Calculations on HfI4 adsorbed on a full inhibitor layer of acetic acid (bound by AcOH + OH* → C2H3O2* + H2O; 3.4 per nm²), less one molecule per cell, on amorphous SiO₂ surface bearing 4.1 OH groups per nm² (1.45 nm² cell, gas at 10 Pa) with transition-state theory on ωB97M-V//r2SCAN+rVV10 (remark: not checked against measurements; one patch of a glass that a learned potential made; the slab has a lower form; with estimated vibrations) yield a lg θeq for molecular adsorption at 250 °C, with no reactions considered of 0.0.
Calculations on Hf(NO3)4 adsorbed on a full inhibitor layer of acetic acid (bound by AcOH → C2H3O2* + ½ H2; 7.6 per nm²) on bare Ru(0001) (1.57 nm² cell, gas at 10 Pa) with transition-state theory on optB88-vdW//r2SCAN+rVV10 (remark: not checked against measurements; the adsorbed precursor is ionized, so this holds only at about one per cell; with estimated vibrations) yield a lg θeq for molecular adsorption at 250 °C, with no reactions considered of -4.4.
With transition-state theory on rev-vdW-DF2//r2SCAN+rVV10, we obtain for octylphosphonic acid adsorbed on bare TiN(100) (1.78 nm² cell, gas at 10 Pa) (remark: not checked against measurements; crowded by its periodic images; the adsorbed molecule has all but reacted) a lg θeq for molecular adsorption at 250 °C, with no reactions considered of -1.9.
Calculations on PH3 adsorbed on amorphous HfO₂ surface bearing 6.7 OH groups per nm² (1.19 nm² cell, gas at 10 Pa) with transition-state theory on rev-vdW-DF2//r2SCAN+rVV10 (remark: not checked against measurements; one patch of a glass that a learned potential made) yield a lg θeq for molecular adsorption at 250 °C, with no reactions considered of -6.6.
With transition-state theory on r2SCAN+rVV10, we obtain for bis(ethylcyclopentadienyl)ruthenium adsorbed on a full inhibitor layer of butylphosphonic acid (bound by BuPO3H2 + OH* → PC4H10O3* + H2O; 5.4 per nm²) on amorphous Al₂O₃ surface bearing 7.2 OH groups per nm² (1.11 nm² cell, gas at 10 Pa) (remark: not checked against measurements; one patch of a glass that a learned potential made; the reference layer relaxed to a lower form; the slab has a lower form; with estimated vibrations) a lg θeq for molecular adsorption at 250 °C, with no reactions considered of -8.1.
Calculations on MoF6 adsorbed on a full inhibitor layer of trimethoxy(propyl)silane (bound by Si(nPr)(OMe)3 → SiC5H13O2* + CH2O* + ½ H2; 2.0 per nm²), less one molecule per cell, on clean (110) surface of tungsten (1.48 nm² cell, gas at 10 Pa) with transition-state theory on optB88-vdW//r2SCAN+rVV10 (remark: not checked against measurements; the reference layer relaxed to a lower form; with estimated vibrations) yield a lg θeq for molecular adsorption at 400 °C, with no reactions considered of 0.0.
Calculations on MoCl5 adsorbed on a full inhibitor layer of dichlorodimethylsilane (bound by SiMe2Cl2 + H* → SiC2H6Cl* + HCl; 2.6 per nm²), less one molecule per cell, on amorphous Si₃N₄ with 4.3×10¹⁴ cm⁻² NH₂ and 4.3×10¹⁴ cm⁻² NH (1.16 nm² cell, gas at 10 Pa) with transition-state theory on HSE06-D3(BJ)//r2SCAN+rVV10 (remark: not checked against measurements; one patch of a glass that a learned potential made; the slab has a lower form; with estimated vibrations) yield a lg θeq for molecular adsorption at 400 °C, with no reactions considered of -4.7.
Calculations on bis(ethylcyclopentadienyl)ruthenium adsorbed on a full inhibitor layer of benzotriazole (bound by benzotriazole → C6H4N3* + ½ H2; 4.7 per nm²), less one molecule per cell, on bare Cu(111) (1.48 nm² cell, gas at 10 Pa) with transition-state theory on r2SCAN+rVV10 (remark: not checked against measurements; with estimated vibrations) yield a lg θeq for molecular adsorption at 250 °C, with no reactions considered of -8.6.
Calculations on butanethiol adsorbed on Si0.5Ge0.5(100), with OH on each dimer's Si and H on its Ge, on alternate sides of the row (1.22 nm² cell, gas at 10 Pa) with transition-state theory on ωB97M-V//r2SCAN+rVV10 (remark: not checked against measurements; one random arrangement of the alloy) yield a lg θeq for molecular adsorption at 250 °C, with no reactions considered of -7.5.
Calculations on Mo(CO)6 adsorbed on a full inhibitor layer of trimethoxy(propyl)silane (bound by Si(nPr)(OMe)3 → SiC5H13O2* + CH2O* + ½ H2; 2.0 per nm²), less one molecule per cell, on bare Mo(110) (1.54 nm² cell, gas at 10 Pa) with transition-state theory on optB88-vdW//r2SCAN+rVV10 (remark: not checked against measurements; the adsorbed molecule has taken so much charge that it has all but reacted; the inhibitors move aside, over an unknown barrier; with estimated vibrations) yield a lg θeq for molecular adsorption at 250 °C, with no reactions considered of 0.0.
Calculations on aniline adsorbed on a-MoO₃ surface (4.1 OH nm⁻²) representing the native oxide of molybdenum (1.46 nm² cell, gas at 10 Pa) with transition-state theory on optB88-vdW//r2SCAN+rVV10 (remark: not checked against measurements; an electron probably moves on adsorption; one patch of a glass that a learned potential made; the adsorbed molecule is an ion) yield a lg θeq for molecular adsorption at 250 °C, with no reactions considered of -2.4.
With transition-state theory on r2SCAN+rVV10, we obtain for TiI4 adsorbed on Si(100) (2×1) reconstructed surface with every dimer atom capped by one H (1.18 nm² cell, gas at 10 Pa) (remark: not checked against measurements) a lg θeq for molecular adsorption at 250 °C, with no reactions considered of -10.0.